First-principles data

At the rVV10 level, Bi4Sb2Se3 (space group P-3m1, #164) shows a mean electron mass of 0.06 electron masses.
At the r2SCAN+SOC level, Pb4CdS3Se2 (space group I4mm, #107) (remark: doubtful) shows a mean electron mass of 0.38 electron masses.
At the r²SCAN level, RbScTe2 (space group P63/mmc, #194) shows a mean electron mass of 0.68 electron masses.
At the r²SCAN level, RbBrF2 (space group R-3m, #166) shows a mean electron mass of 1.16 electron masses.
At the AM05 level, CdAlNO (space group Pmc21) shows a mean electron mass of 0.22 electron masses.
At the r2SCAN+D3(BJ) level, Sc2InAl2N5 (space group R3m) shows a mean electron mass of 0.51 electron masses.
At the GGA-PBEsol level, Sc2GaAlN4 (space group I-4) shows a mean electron mass of 1.67 electron masses.
At the r2SCAN+D4 level, CsK3Au2BiSb (space group Pm, #6) shows a mean electron mass of 0.35 electron masses.